First-principles data

compound	symmetry	system	functional	γ_surf [J/m²]
Sc2Au2Tl(100)	P4/mbm	-	r2SCAN+rVV10	1.46
SrCa3Ni4(SO4)8	C2	(11-1) surface	r2SCAN meta-GGA	0.62